We ran r2SCAN molecular dynamics on the recoil ejection of Si from the surface of Cl-terminated Si(100)-(2×1) (one Cl per dimer atom) (kick along the outward normal to the Si atom, which has 4 Si-Si bonds to the surface and lies 3.15 Å below the highest atom, 1.18 nm² cell at 0 K, one trajectory after a recoil of 13.44 eV) and found that its attractive force drawing Si back to the surface after 5.71 fs is 5.17 eV/Å, its attractive force drawing Si back to the surface after 12.03 fs is 4.75 eV/Å, its attractive force drawing Si back to the surface after 17.96 fs is 3.25 eV/Å, its attractive force drawing Si back to the surface after 25.81 fs is 3.85 eV/Å, its attractive force drawing Si back to the surface after 34.89 fs is 3.24 eV/Å and its attractive force drawing Si back to the surface after 45.49 fs is 2.10 eV/Å.